film of orthorhombic molybdenum trioxide (100) on orthorhombic sodium pentasulfide (011)
functional: r2SCAN+rVV10 with HSE06 band edges
valence-band edge of MoO3 above that of Na2S5: -2.29 eV
conduction-band edge of MoO3 above that of Na2S5: -1.87 eV

emplectite BiCuS2 (001) covered by face-centered cubic silver (100)
functional: r2SCAN+rVV10
shortest nearest-neighbor distance across the interface: 2.63 Å
interface dipole barrier: -0.357 eV

CaF2-type nickel disilicide (110)/cubic germanium telluride (100)
functional: r2SCAN+rVV10 with HSE06 band edges
remark: this method failed a lab check: a barrier's change between two metals on one substrate
Schottky barrier to the conduction band: 0.490 eV
Schottky barrier to the valence band: -0.209 eV

P63/mmc Ti3Al(10-10) on C2/c Li3TaO4(001)
functional: r2SCAN+rVV10
shortest nearest-neighbor distance across the interface: 1.91 Å
interface dipole barrier: 0.734 eV

ZrSe3 on GaS
functional: r2SCAN+rVV10
E_bind: 14.4 meV/Å²
interlayer spacing: 3.51 Å
interfacial dipole step ΔV: 0.0153 eV

Ru3Rh on amorphous HfSiO4
functional: DFT-r2SCAN
remark: a learned potential made the glass; this method failed a lab check: effective work function on HfO₂
effective workfunction Φ_eff: 4.78 eV

zirconium silicon telluride/1L platinum diselenide contact
functional: r2SCAN+rVV10 with HSE06 band edges
remark: this method failed a lab check: a barrier's change between two contacts, against spectra
Schottky barrier to the conduction band: 0.941 eV
Schottky barrier to the valence band: 0.800 eV

F-43m GaP(110) on Fm-3m NaF(100), fit 2
functional: r2SCAN+rVV10 with HSE06 band edges
valence-band edge of GaP above that of NaF: 3.55 eV
conduction-band edge of GaP above that of NaF: -3.07 eV